Calculated properties

With DFT (r2SCAN), we obtain for MgZr4Au5 (P4/mmm) a Zr 4d orbital occupancy per atom of 3.1, a centre of gravity of the occupied Zr 4d states with respect to the Fermi energy of -2.21 eV, an Au 5d orbital occupancy per atom of 9.6 and a centre of gravity of the occupied Au 5d states with respect to the Fermi energy of -5.15 eV.
Calculations on Zn7O2(AsO6)(AsO4) (Imma) with r2SCAN shifted to the HSE06 gap yield a refractive index for 589 nm light polarised parallel to the a-axis of 1.95, an index of refraction along b at a wavelength of 589 nm of 1.96 and a refractive index nc at 589 nm of 1.95.
Calculations on Mn2Pd4GaSb (R-3m) with DFT (r2SCAN) yield a width of the hyperbolic region of 0.00 eV and an average imaginary part of the interband relative permittivity (800–2500 nm) of 35.
With DFT (r2SCAN), we obtain for Cr3RuRh6 (P21/m) a V/N of 13.5 Å3/atom.
With DFT (r2SCAN), we obtain for MnAlCr4S8 (F-43m) (remark: metallic, and in good metals electrons carry most of the heat) a Pugh's ductility index (B/G) of 2.22, a longitudinal wave velocity of 6.27 km/s, a shear sound velocity of 3.32 km/s, a mean sound velocity vm of 3.71 km/s, a Debye temperature of 421 K and a minimum lattice contribution to the thermal conductivity of 1.0 W/mK.
With r2SCAN+U+rVV10, we obtain for Tl3VCl6 (P21/c) a V–Cl nearest-neighbor distance of 2.40 angstrom and a Tl–Cl nearest-neighbor distance of 3.07 angstrom.
Calculations on La3ScAu2 (Ibam) with DFT (r2SCAN) yield a Vzz(Sc) of -2.00 ×10²¹ V/m², a Sc-site field-gradient asymmetry parameter of 0.28, a size of the Sc NMR quadrupolar coupling CQ of 10.6 MHz and a highest Sc NQR frequency of 2.26 MHz.
Calculations on KMgIrH6 (P312) with hybrid DFT (HSE06) yield a theoretical direct band gap of 4.68 eV, a theoretical band gap in the presence of spin-orbit coupling of 4.25 eV and a theoretical spin-orbit-corrected direct band-gap energy of 4.25 eV.